Calculations on a free-standing (111) film of 5 cation layers cut from polar orthorhombic (Pca21) Hf0.5Zr0.5O2 (polar axis c, Hf and Zr in alternate planes, with 1 HCl taken up on each face per 45 Å² cell) with r2SCAN+rVV10 (remark: not checked against measurements; includes the effect of the field from its faces' net charge) yield an excess stress per surface in the direction of the 7.14 Å cell edge (positive values tensile) of 0.91 N/m, an excess stress per surface transverse to the 7.14 Å cell edge (positive values tensile) of 1.07 N/m and an absolute off-diagonal in-plane component of the excess stress tensor per face, with one axis along the 7.14 Å cell edge of 0.20 N/m.